Calculated properties

* perovskite SrTiO3 with 1 Nb for Ti and 1 N for O in 8 formula units, lowest arrangement found, stress-free, space group P1, pseudocubic axes a ≤ b ≤ c: PBEsol on r2SCAN+rVV10 geometries (remark: not checked against measurements) mean Born dynamical charge of niobium in the a direction 7.26 e, site-averaged b-axis Born effective charge of niobium 7.32 e, average dynamical effective charge of niobium in the c direction 7.73 e, mean Born dynamical charge of oxygen in the a direction -3.24 e, site-averaged b-axis Born effective charge of oxygen -3.26 e, average dynamical effective charge of oxygen in the c direction -2.97 e
* perovskite-type SrTiO₃ in which niobium replaces 1 of the titanium atoms and nitrogen replaces 1 of the oxygen atoms in 4 formula units, lowest arrangement found, stress-free, space group P4, pseudocubic axes a ≤ b ≤ c: PBEsol on r2SCAN+rVV10 geometries (remark: not checked against measurements) mean Born dynamical charge of niobium in the a direction 7.24 e, site-averaged b-axis Born effective charge of niobium 7.24 e, average dynamical effective charge of niobium in the c direction 7.20 e, mean Born dynamical charge of oxygen in the a direction -3.31 e, site-averaged b-axis Born effective charge of oxygen -3.31 e, average dynamical effective charge of oxygen in the c direction -2.80 e
* 8-formula-unit perovskite SrHfO₃ cell containing 1 Sc and 1 Nb in place of Hf atoms, lowest arrangement found, stress-free, space group P-1, pseudocubic axes a ≤ b ≤ c: PBEsol on r2SCAN+rVV10 geometries (remark: not checked against measurements) mean Born dynamical charge of niobium in the a direction 6.90 e, site-averaged b-axis Born effective charge of niobium 7.03 e, average dynamical effective charge of niobium in the c direction 7.16 e, mean Born dynamical charge of scandium in the a direction 4.72 e, site-averaged b-axis Born effective charge of scandium 4.47 e, average dynamical effective charge of scandium in the c direction 4.54 e